monoclinic Sr2LuSbO6 (C2/m) was studied in DFT (r2SCAN), where its mean bond length between the Sr site and its 5 nearest neighbours equals 2.621 Å.